Calculated properties

| Compound | Symmetry | Case | Theory | Remark | Result |
|---|---|---|---|---|---|
| ZnPd$_{6}$Zr | P4/mmm | V$_{\mathrm{Zr}}^{0}$, 32 atoms/cell | HSE | - | density of electronic states g(E) within roughly 0.4 eV on either side of the Fermi level 0.569 states/eV per atom |
| (110) Pt$_{4}$Fe surface | I4/m | 13.0 Å thick film | HISS | doubtful: the cells may be in different spin or electronic states, so their differences needn't come from the stated change | magnetization M 1.10 μB per atom |